Simulation summary

crystal, space group, functional, remark, result
tetragonal In4Rh5Hf, P4/mmm, r²SCAN, -, (ρλ)_max (worst transport axis) 44.3 ×10⁻¹⁶ Ω m²
orthorhombic Ir2Rh3Ca2B4, Fmmm, r²SCAN, -, ΔEf -0.72 eV per atom
Co2AlGe, P4/mmm, r²SCAN, "metallic, and in good metals electrons carry most of the heat", Pugh ratio (K/G) 2.01; longitudinal sound velocity 6.43 km/s; shear wave velocity 3.52 km/s; average speed of sound 3.92 km/s; Debye temperature (ΘD) 517 K; minimum lattice contribution to the thermal conductivity 1.5 W m-1 K-1
tetragonal PdRh2Zr, P4/mmm, r²SCAN, -, (ρλ)_max (worst transport axis) 8.80 ×10⁻¹⁶ Ω m²
La2YSnN, P4/mmm, r2SCAN+rVV10, -, L* (CIELAB colour) 69; color coordinate a* -1; color parameter b* -4; C* 4
tetragonal RuZnSbO6, P4_2nm, r2SCAN shifted to the HSE06 gap, -, refractive index n (λ → ∞) 2.50; high-frequency dielectric constant ε∞ 6.27; refractive index at 589 nm 2.86; birefringence Δn at long wavelengths 0.201; optical birefringence at 589 nm 0.240; absorption threshold for vertical transitions at α = 1 μm⁻¹ 2.05 eV
rhombohedral AgPd2Mg4, R-3m, r²SCAN, -, "abs. cross section per particle volume (small sphere in water, 400–700 nm) 28 μm²/μm³; abs. cross section per particle volume (small sphere in water, 700–1350 nm) 2.3 μm²/μm³"
AgInTeS, I212121, r2SCAN+rVV10, -, average electron effective mass 0.11 mₑ